Computed values

monoclinic AlNbO4, +1.6% uniaxial strain along [010] by r2SCAN+rVV10 (remark: doubtful) -> directional harmonic mean hole mass ⟨1/m_h*⟩⁻¹ 3.047 mₑ
Al1 Na2 O4 V1 (space group P2/m) by GGA-PBEsol (remark: not the ground state) -> D(E) averaged from about 0.4 eV below to about 0.4 eV above E_F 0.461 states/eV per atom, maximum spin magnetic moment on a single atom 1.612 μ_B
Cr1 Ni6 P1 (space group P4/mmm) by MACE-MPA-0 (machine-learned potential) -> E_form -0.12 eV per atom
Kr (space group Fm-3m), at 2 GPa by HSE06+D3 -> volume 38.0 Å³/atom
Ir2 Ni1 Pt1 (space group I-4m2) by r2SCAN meta-GGA -> volume 13.6 Å³/atom
MoS2 (space group Pa-3), at 2 GPa by DFT-LDA -> D(E) averaged from about 0.4 eV below to about 0.4 eV above E_F 1.030 states/eV per atom, maximum spin magnetic moment on a single atom 0.733 μ_B
K3TeO3F3 (space group R3) by SevenNet-l3i5 (machine-learned potential) -> volume 18.1 Å³/atom
LaCdPO (space group R-3m), on the lattice of LaZnPO by WC -> calculated lowest direct band-gap energy E_dir 1.437 eV
Nb2 Pt1 S6 (space group C2/m), at 1.5 GPa by r2SCAN+D3(BJ) -> volume 18.6 Å³/atom
Ag1 Ga5 In1 (space group P4/mmm), +2.4% biaxial strain in the (110) plane, other dimensions held by HSEsol+SOC -> calculated electronic band gap 0.00 eV
YPt2Sn (space group P63/mmc) by PET-OMat-S (machine-learned potential) -> E_form -1.02 eV per atom
Al1 Cr3 Mn2 S8 (space group R-3m) by PBEsol+DMFT -> largest paramagnetic-state d-shell local moment at long times 4.720 μ_B, largest instantaneous d-shell magnetic moment 4.751 μ_B
B3 N2 P1 (space group Fmm2) by GFN1-xTB (tight binding) (remark: doubtful) -> directional harmonic mean hole mass ⟨1/m_h*⟩⁻¹ 0.578 mₑ
Se8 V1 W3 (space group Pmm2), -1.5% biaxial strain in the (010) plane, other dimensions held by r2SCAN+D3(BJ) -> D(E) averaged from about 0.4 eV below to about 0.4 eV above E_F 0.281 states/eV per atom, total energy per atom referenced to zero strain 6.986 meV atom⁻¹, average in-plane normal stress (+ tensile, − compressive) -3.768 GPa
Fe1 Mn1 Si1 (space group Cm) by GGA-PBEsol -> volume 10.4 Å³/atom
Ag1 B1 Pt1 (space group P-3m1), -1% uniaxial strain along [11-20] by r2SCAN meta-GGA -> cell parameter a 2.972 Å, cell length c 21.36 Å, density 12.87 g/cm^3, average nearest-neighbour interatomic distance 2.229 Å, shortest center-to-vertex distance in the Pt coordination polyhedron 2.157 Å, longest Pt–neighbour distance in the first coordination sphere 2.202 Å
Co1 H6 K1 Zn1 (space group P312), at 10 GPa by r2SCAN meta-GGA -> calculated lowest direct band-gap energy E_dir 1.999 eV
Cs2K2Zn4Sb3P (space group Cm) by SevenNet-0+D3(BJ) (machine-learned potential) -> volume 30.7 Å³/atom
Cs3 O4 Rb1 Rh1 (space group Cm) by DFT-LDA -> maximum spin magnetic moment on a single atom 1.480 μ_B
6R-TaS2 (space group R3m), -4.5% biaxial strain in the (0001) plane by DFT-LDA -> D(E) averaged from about 0.2 eV below to about 0.2 eV above E_F 0.538 states/eV per atom
C2H6N10O2 (space group P-1), +2% biaxial strain in the (001) plane by HSE06+D3 -> calculated lowest direct band-gap energy E_dir 4.737 eV, total energy per atom referenced to zero strain 0.697 meV atom⁻¹, average in-plane normal stress (+ tensile, − compressive) 1.027 GPa
O1 Tl2 (space group R-3m) by r2SCAN+D3(BJ) -> cell parameter a 3.521 Å, cell length c 38.36 Å, density 10.27 g/cm^3, average nearest-neighbour interatomic distance 2.532 Å [experimental value: a = 3.516, c = 37.84 Å (anti-CdI2 polytype, rhombohedral), density 10.36 g/cm³ (rhombohedral)]
CdHg3Se2Te2 (space group Cmm2) by r2SCAN meta-GGA -> E_form -0.31 eV per atom
Al1 Cd1 Cu3 Mg1 (space group P63mc) by r2SCAN meta-GGA -> volume 14.6 Å³/atom
Cd1 Pb2 Sn1 Te4 (space group P4/mmm), P4mm order with 57% unlike pairs by DFT-LDA (remark: doubtful: it includes the strain energy of another functional's geometry) -> total energy with respect to the P4mm configuration with 29% unlike-atom pairs 5.806 meV atom⁻¹
Br2 Hf1 S2 (space group C2/m) by PET-OMAD-S+D3(BJ) (machine-learned potential) -> K_0 28 GPa
Al1 C2 Cr2 Ti1 (space group P63/mmc), -2% uniaxial strain along [0001] by GGA-PBEsol -> net magnetization 0.25 μ_B/atom
Ba3Cu4Sb4 (space group C2/m), at 4 GPa by r2SCAN meta-GGA -> D(E) averaged from about 0.4 eV below to about 0.4 eV above E_F 0.210 states/eV per atom
Ge1 Si3 Sn2 (space group P3m1) by mBEEF -> D(E) averaged from about 0.4 eV below to about 0.4 eV above E_F 0.146 states/eV per atom
Mo1 Rh1 (space group P4/mmm), -2.4% biaxial strain in the (001) plane by HSE06 hybrid DFT -> calculated electronic band gap 0.00 eV [experimental value: unstrained Mo1 Rh1 (phase not stated): band gap 0 eV (a metal, no gap)]
CmS2 (space group P21/m) by GGA-PBEsol -> maximum spin magnetic moment on a single atom 6.540 μ_B
C8H10ClN3O (space group P-1), at 1.5 GPa by r2SCAN+D3(BJ) -> cell parameter a 6.803 Å, cell length b 8.122 Å, cell length c 8.388 Å, density 1.586 g/cm^3, average nearest-neighbour interatomic distance 1.135 Å, shortest center-to-vertex distance in the N coordination polyhedron 1.022 Å